Calculated properties

VPtSe2Te2 (Cm), spins up-up-down / TM / total magnetic moment per atom 0.1 μB/atom
Mg2LaSmCu4 (P-6m2) / optB88-vdW+U / total magnetic moment per atom 0.8 μB/atom